First-principles data

[r2SCAN meta-GGA] CaBAsO5 (P21/c): net magnetic moment = 0.00 μB/atom
[r2SCAN meta-GGA] SrHg4O5 (I4/m): net magnetic moment = 0.00 μB/atom
[r2SCAN meta-GGA] Ni6GeP2 (P-62m): net magnetic moment = 0.00 μB/atom
[r2SCAN meta-GGA] Li5Ag4AuSc6In4O20 (C2/m): net magnetic moment = 0.00 μB/atom
[HSE06 hybrid DFT] Sr3CdSn12O16 (P3): net magnetic moment = 0.00 μB/atom
[HSEsol] CdIn3Ge3SbO14 (R-3m): net magnetic moment = 0.00 μB/atom
[r²SCAN+rVV10] YTeBr (Pnma): net magnetic moment = 0.00 μB/atom
[r2SCAN meta-GGA] ordered WSe1.5S0.5 (Cmce): net magnetic moment = 0.00 μB/atom
[HSE06 hybrid DFT] ZrSn2 (Fddd): net magnetic moment = 0.00 μB/atom
[r²SCAN+rVV10] CsPt2In3 (P4/nmm): net magnetic moment = 0.00 μB/atom
[r2SCAN meta-GGA] CsK2Bi2ScO6 (P-3): net magnetic moment = 0.00 μB/atom
[r2SCAN meta-GGA] ordered GeTe0.5Se0.5 (R3m): net magnetic moment = 0.00 μB/atom
[r2SCAN meta-GGA] Zr2Ge2SbTe (P4mm): net magnetic moment = 0.00 μB/atom
[r²SCAN+rVV10] LiCaH3 (P63/mmc): net magnetic moment = 0.00 μB/atom
[r2SCAN meta-GGA] PtGeSi (F-43m): net magnetic moment = 0.00 μB/atom
[r²SCANh] Nb6I13F (Aea2): net magnetic moment = 0.00 μB/atom